First-principles data

Formula & Symmetry & System & Theory & Result \\
\hline
TiScO3 & R-3, rhombohedral & - & r²SCAN+U & calculated density 4.17 g/cc; signed distance to the hull of all other phases (positive above) 33 meV atom⁻¹ \\
Zn2SiTe4 & I-42m, tetragonal & - & HSE06 with spin-orbit coupling & Eg (HSE06+SOC) 1.67 eV; VBM spin splitting (HSE06) 0.000 meV; linear spin-splitting coefficient at the valence band maximum (HSE06) 0.13 eV Å; Rashba-like share of the spin pattern at the top of the valence band (HSE06 hybrid functional) 0.00 %; HSE06 spin-splitting energy ΔE at the CBM 1 meV; linear spin-splitting coefficient at the conduction band minimum (HSE06) 0.08 eV Å \\
ZnCo3B2 & C2/m, monoclinic & - & r2SCAN meta-GGA & cell volume per atom 9.1 Å³ per atom \\
BiCaLi & F-43m, cubic & (211) facet & r2SCAN meta-GGA & surface energy 0.62 J m⁻² \\
Rb2VO3 & Cmcm & - & HSE06 hybrid DFT & calculated Eg^dir 3.55 eV; calculated density 4.36 g/cc; signed distance to the hull of all other phases (positive above) 21 meV atom⁻¹ \\
Ir3Fe & Pm-3m, cubic & (111) facet & r2SCAN meta-GGA & surface energy 2.30 J m⁻² \\
SnCo3B & Pm-3m, cubic & - & r2SCAN meta-GGA & E_form 0.02 eV per atom \\
NbLaGe3 & P63/mmc, hexagonal & - & r2SCAN meta-GGA & net magnetic moment μ 0.00 μ_B/atom \\
Ti2ZrN3 & Immm, orthorhombic & - & r2SCAN meta-GGA & cell volume per atom 10.4 Å³ per atom \\
GaV2N & P63/mmc, hexagonal & temperature: 300 & GGA-PBEsol & relative contribution of four-phonon processes to the scattering of heat-carrying modes at 300 K, from the Boltzmann transport equation with the PBEsol functional 7.0 %; PBEsol BTE phonon MFP at 50% thermal conductivity accumulation at 300 K 24.1 nm \\
Al3Mn4V2 & P-3m1, trigonal & (11-20) facet & r2SCAN meta-GGA & surface energy 1.81 J m⁻² \\
CdZrP2O8 & C2/m, monoclinic & - & HSE06 hybrid DFT & cell volume per atom 13.4 Å³ per atom \\
Al2SrSb2O7 & R32, rhombohedral & (0001) facet & r2SCAN meta-GGA & IP 5.00 eV \\
ordered MgTe0.25Se0.75 & R3m, rhombohedral & (11-23) facet & r²SCAN+rVV10 & surface energy 0.68 J m⁻² \\
BiAuNa2 & Cmcm, orthorhombic & - & HSE06 hybrid DFT & calculated band gap 0.65 eV \\
Al2BeSiN4 & Pc, monoclinic & - & r2SCAN meta-GGA & calculated density 3.27 g/cc; signed distance to the hull of all other phases (positive above) 19 meV atom⁻¹; cohesive energy per atom 5.85 eV per atom \\
Mn5MgO8 & I-4m2, tetragonal & u: 3.0, double counting: following, bands: pbesol, kelvin: 600 & PBEsol+DMFT at 600 K with U = 3 eV & magnetic-ion share of the DMFT DOS at the gap edge where that share is smaller (0 if gapless or if a wide band sets the gap) 67 % \\
AlFe8Sc3 & R3m, rhombohedral & - & r2SCAN meta-GGA & r2SCAN saturation magnetization μ_0M_s 0.00 T \\
CuHfSi2 & P4/nmm, tetragonal & (112) facet & r2SCAN meta-GGA & WF 4.47 eV \\
Rb3BS3 & P21/c & - & HSE06 hybrid DFT & calculated Eg^dir 3.74 eV \\
As2Te2S & R-3m & - & HSE06 hybrid DFT & calculated band gap 1.01 eV \\
Al2GeO5 & Pnnm, orthorhombic & - & derived from DFT (r²SCAN) & band gap of the r2SCAN starting point for G0W0 4.56 eV \\
ordered CuGa0.5Al0.5S2 & I-4, tetragonal & - & HSE06 with spin-orbit coupling & minimum direct gap minus fundamental gap from HSE06 with spin-orbit coupling 0.00 eV; HSE06 band gap reduction due to spin-orbit coupling 0.01 eV \\
Co8Mn3Si5 & Pm-3m, cubic & - & r2SCAN meta-GGA & E_form -0.48 eV per atom \\